DFT results

1. cubic LiI: rev-vdW-DF2 transverse optical phonon frequency at the Γ point 145 cm-1 [lab value: zone-centre TO phonon = 144 cm⁻¹ (NaCl structure)]